{"formula": "Ta8Pt", "sg": "I4/mmm", "xc": "SevenNet-0 (machine-learned potential)", "bulk modulus B [GPa]": 213}
{"formula": "SnCs2Cl4I2", "sg": "I4/mmm", "xc": "BEEF-vdW", "volume per atom [Å^3/atom]": 40.0}